Calculated properties

Q: What does r2SCAN give for the (001) surface of Ca2V2O7 in P-1 (remark: with the H2O split)?
A: The H2O adsorption energy is -0.86 eV.

Q: What does r2SCAN give for the (10-17) face of intermetallic Co3Os4 in R-3m, no. 166?
A: The vacuum work function is 5.00 eV.

Q: What does HSE06 give for YBrF2 in P21/m?
A: The calculated energy gap is 5.42 eV.

Task: estimate the r2SCAN result for HfMoTc2 in Fm-3m.
Answer: mean atomic volume 15.9 Å³ per atom

Task: estimate the r²SCAN+rVV10 result for BaMg5Sb4 (barium magnesium antimonide) in P-3m1, no. 164.
Answer: ρ 4.27 g/cm^3, formation energy ΔEcp relative to the most competing phases 12 meV per atom and cohesive energy Ec 2.96 eV/atom

Task: estimate the r²SCAN+rVV10 result for intermetallic TiCu6Zn in C2/m, no. 12.
Answer: enthalpy of formation -0.08 eV/atom

Task: estimate the r2SCAN result for Mg8HfPd40Sb7 in I4/mmm.
Answer: enthalpy of formation -0.51 eV/atom

Task: estimate the HSE06 result for ordered Mg0.25Cd0.5Zn0.25Te in I-4, no. 82.
Answer: calculated smallest direct band-gap energy Eg,dir 2.05 eV, ρ 5.13 g/cm^3 and formation energy ΔEcp relative to the most competing phases 6 meV per atom

Task: estimate the r2SCAN result for the (001) face of MoTc2B (molybdenum technetium boride) in Cmcm, no. 63.
Answer: E_surf 3.40 J m⁻²

Q: What does r²SCAN+rVV10 give for the (001) face of ordered CdSnAs1.5P0.5 in C2, no. 5 (remark: about 0.4 eV more on a face of like energy)?
A: The χ (semilocal DFT) is 4.57 eV and the IE (semilocal DFT) is 4.75 eV.

Q: What does r²SCANh give for InGa2N3 (indium gallium nitride) in Cmc2_1, no. 36?
A: The total magnetic moment per atom is 0.00 Bohr magnetons per atom.

Q: What does r²SCAN+rVV10 give for cubic BaSnO3?
A: The enthalpy of formation is -2.56 eV/atom.